{"formula": "germanium", "case": "silver substitutional, at the chemical-potential limit giving the lowest formation energy, Δμ(Ag) = 0 eV, Δμ(Ge) = 0 eV (elemental references)", "xc": "r²SCAN with HSE06 band edges", "remark": "an unsure finite-size correction; not checked against measurements", "formation energy with Fermi level at valence band top (charge +1) [eV]": 1.93, "formation energy with Fermi level at valence band top (charge 0) [eV]": 2.01, "formation energy with Fermi level at valence band top (charge -1) [eV]": 2.36, "formation energy with Fermi level at valence band top (charge -2) [eV]": 3.02, "formation energy with Fermi level in mid gap [eV]": 1.98}
{"formula": "the reaction cyclo[CCHCHCHCH]* → CHCHCHCHC* on Si-terminated TiSi(210) (axes b < c < a)", "xc": "r²SCAN+rVV10//rev-vdW-DF2", "remark": "not checked against measurements", "reaction energy (each species adsorbed separately) [eV]": 0.31}
{"formula": "gaseous CFClBrI", "case": "name: bromochlorofluoroiodomethane", "xc": "binary-encounter-Bethe (BEB) theory on Hartree-Fock orbitals with an ωB97M-V threshold", "remark": "not checked against measurements", "electron-impact ionization rate coefficient (Maxwellian electrons, kT = 2 eV) [m³/s]": 3.9e-16, "electron-impact ionization rate coefficient (Maxwellian electrons, kT = 3 eV) [m³/s]": 3.2e-15, "electron-impact ionization rate coefficient (Maxwellian electrons, kT = 5 eV) [m³/s]": 2.1e-14, "electron-impact ionization rate coefficient (Maxwellian electrons, kT = 10 eV) [m³/s]": 1e-13}
{"formula": "isolated slab with 4 metal-atom layers built from bulk ferroelectric Pca21 ZrO2 in the (011) orientation", "case": "bulk P ∥ c, 1×2 cell, 1 × (O²⁻ addition at the +P face, O²⁻ removal at the −P face) per 76 Å² cell, ±P as cut", "xc": "one-shot HSE06 on r²SCAN+rVV10 orbitals and geometries", "remark": "not checked against measurements; the film left that phase as it relaxed, and what it became depends on the search; the k-mesh can miss a band edge", "ionisation energy (polarization's positive face) [eV]": 7.33, "ionisation energy (polarization's negative face) [eV]": 6.61, "electron affinity (polarization's positive face) [eV]": 2.34, "electron affinity (polarization's negative face) [eV]": 1.62, "computed band gap (counting any surface states) [eV]": 4.99}
{"formula": "amorphous In-Zn oxide (In:Zn = 1:3)", "case": "O atom (bonded to 2 In and 1 Zn at 1.95 to 2.25 Å), defect-free, quenched sample 1", "xc": "HSE06 on r²SCAN geometries", "remark": "such values missed their lab check; a learned potential made the glass", "quadrupole coupling C_Q of ¹⁷O [MHz]": -4.87}
{"formula": "CuAu-ordered GaAlAs2", "case": "scandium atom occupying an aluminum lattice site, alloy with ordered site occupancies", "xc": "DD-RSH-CAM", "only stable charge [e]": 0.00}
{"formula": "Mg3Co2Ga7", "sg": "C2/c", "case": "r2SCAN structure, axes a < c < b", "xc": "r²SCAN + Boltzmann transport with a constant mean free path", "remark": "this method missed its lab check; the bands' parts of the mean Hall coefficient nearly cancel, so unequal scattering could change even its sign; so anisotropic that a polycrystal's value can lie far from the mean", "apparent carrier density from the size of the mean Hall coefficient at 295 K [×10²² cm⁻³]": 6.05, "Hall mobility at 295 K per nm of mean free path [cm²/(V s)]": 0.499}
{"formula": "yttrium substituted for hafnium and complexed with one oxygen vacancy at the head-to-tail 90° (011) domain boundary in orthorhombic HfO2 (space group Pca21)", "case": "a twin that exchanges b and c, by the operation (a,c,b), charge +1, defect at (0, 0, 0) and (0.25, -0.25, -0.25) of the non-polar parent's cell, 3-fold O site, one defect per 74 Å² of wall", "xc": "LDA on r²SCAN+rVV10 geometries", "remark": "not checked against measurements; the periodic cell distorts the wall's potential step; the wall slides freely from some places; uncorrected for its images' field, which can attract the wall", "binding energy to the wall (positive if they attract) [eV]": 0.726}
{"formula": "isolated slab with 8 metal-atom layers built from bulk ferroelectric Pca21 Hf0.5Zr0.5O2 in the (110) orientation", "case": "c is the polar axis, cation planes alternate between Hf and Zr, in-plane strain -3% (biaxial), nothing adsorbed", "xc": "r²SCAN+rVV10", "remark": "not checked against measurements; it may have no barrier to the lower form; only metastable", "mean cation Bader charge in cation layer 1 (counted from the surface, mean of both faces) [e]": 2.58, "mean cation Bader charge in cation layer 2 (counted from the surface, mean of both faces) [e]": 2.64, "mean cation Bader charge in cation layer 3 (counted from the surface, mean of both faces) [e]": 2.66, "mean cation Bader charge in cation layer 4 (counted from the surface, mean of both faces) [e]": 2.66}
{"formula": "metathesis reaction AlF3 + Zn(C2H5)2 → Al(C2H5)F2 + Zn(C2H5)F in the gas phase", "xc": "ωB97M-V//ωB97X-D3(BJ)", "remark": "not checked against measurements", "reaction enthalpy at 298 K [kJ/mol]": 47.9, "Gibbs energy of reaction at 100 °C and 1 bar [kJ/mol]": 43.3, "Gibbs energy of reaction at 200 °C and 1 bar [kJ/mol]": 42.0, "Gibbs energy of reaction at 300 °C and 1 bar [kJ/mol]": 40.7, "Gibbs energy of reaction at 400 °C and 1 bar [kJ/mol]": 39.3}
{"formula": "pentatitanium trisilicide", "sg": "P6_3/mcm", "case": "carbon interstitial defect", "xc": "GGA-PBEsol", "remark": "not checked against measurements", "formation energy relative to that of C's most stable site (extreme Ti-rich limit, where a native defect costs no energy) [eV]": 0.00, "formation energy relative to that of C's most stable site (extreme Si-rich limit, where a native defect costs no energy) [eV]": 0.00, "formation energy relative to that of C's most stable site (chemical potentials midway between their two extremes) [eV]": 0.00}
{"formula": "4H-silicon carbide", "sg": "P6_3mc", "case": "carbon vacancy next to a fluorine atom occupying a carbon lattice site, 4H polytype, charge 0, spin 1/2, on the quasi-cubic site of C and the quasi-cubic site of C, about C1 symmetry, nucleus: Si with 3 C at 1.88 to 1.96 Å and 1 Si at 2.43 Å, 2.96 Å from the atom with the most spin", "xc": "PBEsol on HSE06 geometries", "remark": "the isotropic part lacks core polarization", "isotropic ²⁹Si hyperfine coupling a [MHz]": -55.1, "axial ²⁹Si hyperfine coupling b (A∥ = a + 2b) [MHz]": -3.31}
{"formula": "gaseous Ta(NMe2)3", "xc": "PBE0-D3(BJ)", "dipole moment [D]": 0.00, "HOMO energy [eV]": -3.54, "computed HOMO-LUMO gap [eV]": 3.23, "zero-point energy [kJ/mol]": 643.3, "standard entropy at 298 K [J/(mol K)]": 520, "harmonic wavenumber of the strongest infrared band [cm-1]": 2988}
{"formula": "yttrium disilicide", "sg": "P6/mmm", "case": "structure optimized with r2SCAN", "xc": "r²SCAN with spin–orbit coupling", "remark": "the lattice has imaginary phonons at 295 K in one or more functionals", "mean Fermi velocity [×10⁵ m/s]": 8.12}
{"formula": "aluminum nitride", "case": "platinum interstitial defect", "xc": "r²SCAN", "Bader charge of the Pt atom (defect charge +4) [e]": 0.64, "Bader charge of the Pt atom (defect charge +3) [e]": 0.36, "Bader charge of the Pt atom (defect charge +1) [e]": -0.35, "Bader charge of the Pt atom (defect charge 0) [e]": -0.75, "Bader charge of the Pt atom (defect charge -2) [e]": -2.01}
{"formula": "β-Ga2O3 (C2/m) with Mo on 1.67% of the Ga sites (6.3×10²⁰ cm⁻³)", "case": "periodic array of neutral dopants, site beside 6 O, at the undoped r2SCAN lattice, no spin-orbit coupling", "xc": "r²SCAN", "remark": "not checked against measurements", "computed mean energy of the lowest majority-spin impurity band in the gap (above the valence band edge) [eV]": 2.27, "computed bottom of the lowest majority-spin impurity band in the gap (above the valence band edge) [eV]": 2.27, "computed top of the lowest majority-spin impurity band in the gap (above the valence band edge) [eV]": 2.27, "filling of the lowest majority-spin impurity band in the gap [%]": 100, "share on Mo of the lowest majority-spin impurity band in the gap [%]": 82, "share on Mo's neighbors of the lowest majority-spin impurity band in the gap [%]": 9}
{"formula": "dysprosium-doped Hf0.5Zr0.5O2, monoclinic P21/c polymorph, 18.8% cation-site substitution, 4.69% of O sites vacant as compensation", "case": "fully relaxed, single Hf13Zr13Dy6O61 SQS", "xc": "HSE06 on r²SCAN+rVV10 geometries", "remark": "not checked against measurements; the polar phase is strongly distorted; a more distorted form of the stress-free polar phase is lower", "energy relative to the polar Pca21 phase [meV per formula unit]": -33.5}
{"formula": "layer of (100)-oriented o-HfO2 with an amorphous SiO2 underlayer", "case": "O atom (bonded to 2 Si at 1.61 to 1.62 Å with an angle of 117°; 2.5 Å into the amorphous SiO2 from the interface) in a stack", "xc": "r²SCAN ΔSCF on HSE06 geometries", "remark": "atoms' shifts narrowly missed their lab check; one small model of the interface; includes this model's interface dipole", "core-level O 1s binding-energy shift (relative to the mean line inside the orthorhombic HfO2) [eV]": 1.59}
{"formula": "gas-phase dissociative electron attachment e⁻ + AlMe2(NH2) → AlMe(NH2) + CH3⁻", "xc": "CCSD(T)//ωB97X-D3(BJ)", "remark": "not checked against measurements", "thermochemical threshold energy at 0 K [eV]": 3.52}
{"formula": "gas-phase reaction SiCl(CH3)3 + cyclo[CH2SiH2CH2SiH2] → Si(CH3)3(CH2SiH2CH2SiH2Cl)", "case": "second reactant: a molecular model of a carbosilane ring of two Si; surface modeled: a low-k organosilicate", "xc": "transition-state theory with Eckart tunneling on PBE0-D3(BJ)//ωB97X-D3(BJ)", "remark": "not checked against measurements; another of the model's groups binds in the highest saddle, which may lie too low", "log10 of the rate constant in cm³ molecule⁻¹ s⁻¹ (100 °C, high-pressure limit)": -42.5, "log10 of the rate constant in cm³ molecule⁻¹ s⁻¹ (200 °C, high-pressure limit)": -36.8, "log10 of the rate constant in cm³ molecule⁻¹ s⁻¹ (300 °C, high-pressure limit)": -33.0, "log10 of the rate constant in cm³ molecule⁻¹ s⁻¹ (400 °C, high-pressure limit)": -30.4}
{"formula": "H3O⁺-assisted cleavage of the Si–N bond of Si(NHSiH3)(NH2)2-NHSiH3 (a Si3N4 model cluster) by HF in water", "case": "with 3 extra water molecules treated explicitly, 1 mol L⁻¹ preassembled etchant, via an associative pathway", "xc": "PBE0-D3(BJ)/SMD//B3LYP-D4", "remark": "this method missed its lab check", "Gibbs energy of the reactant complex relative to the separated reactants (25 °C) [kJ/mol]": -36.2, "Gibbs energy of the first transition state relative to the separated reactants (Si-F forms, 25 °C) [kJ/mol]": -13.1, "Gibbs energy of the first intermediate relative to the separated reactants (adduct, 25 °C) [kJ/mol]": -101.6, "Gibbs energy of the second transition state relative to the separated reactants (Si-O forms, 25 °C) [kJ/mol]": -50.9, "Gibbs energy of the second intermediate relative to the separated reactants (adduct, 25 °C) [kJ/mol]": -79.2, "Gibbs energy of the third intermediate relative to the separated reactants (adduct, 25 °C) [kJ/mol]": -58.2}
{"formula": "alpha-quartz silica", "case": "oxygen vacancy next to a carbon atom occupying a silicon lattice site, charge -1, spin 1/2, about C1 symmetry, nucleus: Si with 4 O at 1.60 to 1.64 Å, 2.78 Å from the atom with the most spin", "xc": "r²SCAN on HSE06 geometries", "remark": "the isotropic part lacks core polarization", "isotropic ²⁹Si hyperfine coupling a [MHz]": -60.7, "axial ²⁹Si hyperfine coupling b (A∥ = a + 2b) [MHz]": -3.61}
{"formula": "β-silicon nitride", "sg": "P6_3/m", "case": "carbon interstitial defect, charge 0, spin 1, about Cs symmetry, nucleus: Si with 3 N at 1.72 to 1.73 Å and 1 C at 1.86 Å, 2.55 Å from the atom with the most spin, mean of 2 alike", "xc": "DD-PBE0 on HSE06 geometries", "net spin on the atom (in its Voronoi cell) [electrons]": 0.058}
{"formula": "aqueous conversion of C10H15N2O8⁻ (singlet, protonated at amine N ×2 and carboxyl O) to C10H15N2O8⁻ (singlet, closed by a hydrogen bond from an acidic OH to another of its oxygens, protonated at amine N ×2 and carboxyl O)", "case": "ligand, in any protonation state: ethylenediaminetetraacetate", "xc": "PBE0-D3(BJ)/SMD//B3LYP-D4 with no outer waters", "remark": "not checked against measurements", "standard Gibbs energy change at 25 °C [kJ/mol]": -5.9}
{"formula": "gaseous Hf(OH)", "case": "name: hydroxohafnium", "xc": "ωB97X-D3(BJ)", "Hirshfeld charge on the Hf atom [e]": 0.18, "Hirshfeld charge on the hydroxo ligand [e]": -0.18, "Hirshfeld spin population on the Hf atom": 1.00, "Hirshfeld spin population on the hydroxo ligand": 0.00}
{"formula": "a regular Sn-Al bond with added H near the interface of amorphous Al2O3 on SnO(001)", "case": "0.7 Å into the SnO from interface 1", "xc": "HSE06+D3(BJ)", "remark": "one site in one model; shallow levels aren't counted; the passivant doesn't stay bonded at the defect; the defect moves or rebonds away from this site", "stable charge across the gap of SnO [e]": 1}
{"formula": "gas-phase reaction Si(CH3)2(N(CH3)2)2 + Si(CH3)(OSiH3)3 → Si(CH3)3(N(CH3)2) + Si(OSiH3)3(N(CH3)2)", "case": "second reactant: a molecular model of a methyl; surface modeled: a low-k organosilicate", "xc": "PW6B95-D3(BJ)//ωB97X-D3(BJ)", "remark": "not checked against measurements", "reaction enthalpy at 298 K [kJ/mol]": 7.0}
{"formula": "hydroxylated bixbyite In2O3(111), with 3.4 bridging OH per nm²", "case": "band of the rock of CH3 bonded to Si (the highest in wavenumber of 3 such; 3 modes per cell) at the reacting site after the step O-H* + SiMe3(NMe2) → O-SiMe3* + HNMe2, 1.8 nm² cell", "xc": "r²SCAN+rVV10", "remark": "not checked against measurements; noisy force constants; the product may have lower forms", "infrared intensity (per cell, field normal to the surface) [km/mol]": 13}
{"formula": "Al(CH3)2Cl adsorbed on Al/Sc-terminated Al3Sc(111)", "xc": "detailed balance with unit sticking on RPBE//rev-vdW-DF2", "remark": "the same calculation in rev-vdW-DF2 missed its lab check on binding energies; some starts fell apart, so it may be short-lived", "log10 of the desorption rate constant in s⁻¹ (200 °C)": 11.8, "log10 of the desorption rate constant in s⁻¹ (300 °C)": 12.7, "log10 of the desorption rate constant in s⁻¹ (400 °C)": 13.3}
{"formula": "Re on Mo's site beside O on S's site in free-standing monolayer 2H-MoS2", "xc": "dielectric-dependent range-separated hybrid r²SCAN", "remark": "depends on the cell's size; a charge is only barely stable; such values missed their lab check", "transition level above valence band (0/-1) [eV]": 2.70, "transition level below conduction band (0/-1) [eV]": 0.05, "transition level relative to the vacuum level (0/-1) [eV]": -3.96}
{"formula": "gaseous ZnMe(OPh)", "case": "name: methyl(phenoxo)zinc", "xc": "ωB97M-V without VV10//ωB97X-D3(BJ)", "dipole moment [D]": 2.35}
{"formula": "OsAl", "sg": "Pm-3m", "case": "interstitial Os", "xc": "r²SCAN + transition-state theory with r²SCAN vibrations", "remark": "this method missed its lab check on diffusion in compounds; uses lower magnetic states in which it wasn't relaxed", "log10 of the defect's own diffusion coefficient in cm²/s at 300 °C": -5.1}